1. Sr2FeO3H in Immm: r²SCAN+rVV10 calculated band gap 0.00 eV
2. trigonal AuPt2La6 in P-31m: BLYP volume 37.4 Å³ per atom
3. monoclinic C18H8N4O2 in C2/m, [100] axis strained by +2%, remaining dimensions unchanged: r²SCAN+D3(BJ) energy relative to the unstrained cell 0.315 meV/atom, uniaxial stress, positive in tension 0.523 GPa
4. rhombohedral ZrSc8C6 in R-3, at 1.5 gigapascals: r2SCAN meta-GGA density of states within about 0.4 eV of the Fermi level 0.423 states/eV per atom
5. tetragonal Cu2PtMn in P4/mmm, at 2.5 gigapascals: HSE06 hybrid DFT density of states within about 0.2 eV of the Fermi level 0.158 states/eV per atom, spin polarisation near the Fermi level -5.82 %, largest spin moment on one atom 4.328 μB
6. orthorhombic AuPtCu7 in Imm2, (100) biaxial strain, ε = +0.8%: PET-MAD-S 1.6 (machine-learned potential) volume 12.9 Å³ per atom
7. orthorhombic Cu2PbSiTe4 in I222: DFT (PBEsol) volume 26.5 Å³ per atom
8. orthorhombic Ga3Co4Mn in Pmmm: N12 (remark: doubtful: it includes the strain energy of another functional's geometry) energy of formation -0.40 eV per atom
9. SiSn in I-4: GFN1-xTB (tight binding) volume 26.8 Å³ per atom
10. tetragonal La2BaO2 in I4/mmm, (110) biaxial strain, ε = +2%: AM05 (remark: doubtful: it relaxed to a cell whose proportions differ from the given one's by over 8%) density of states within about 0.2 eV of the Fermi level 1.094 states/eV per atom, energy relative to the unstrained cell 3.557 meV/atom, mean in-plane stress, positive in tension 1.100 GPa
11. orthorhombic Ga6Co5V in Immm, (010) biaxial strain, ε = +2%: DFT (PBEsol) density of states within about 0.4 eV of the Fermi level 0.672 states/eV per atom, spin polarisation near the Fermi level 6.50 %, largest spin moment on one atom 1.545 μB, mean in-plane stress, positive in tension 3.495 GPa
12. Rh10SiGe5 in Pm: HSE06 hybrid DFT volume 13.8 Å³ per atom
13. cubic Ag3SeH in Pm-3m: DFT-LDA bulk modulus 119 GPa
14. trigonal PbGeSeO6 in P312, +1.5% [0001] uniaxial strain: N12 energy relative to the unstrained cell 0.893 meV/atom, uniaxial stress, positive in tension 1.932 GPa
15. tetragonal CaC2 in I4/mmm, at 4 gigapascals: DFT (PBEsol) lattice constant a 3.734 Å, lattice constant c 6.273 Å, density 2.434 g/cm³, mean distance to the nearest neighbour 1.675 Å, shortest distance from C to its first shell of neighbours 1.259 Å, longest distance from C to its first shell of neighbours 1.259 Å [measured: CaC2 (I4/mmm) at ambient pressure: a = 3.88 Å, density 2.22 g/cm³ (specific gravity)]
16. Ca5Mg4Al in P4/mmm: DFT (PBEsol) bulk modulus 29 GPa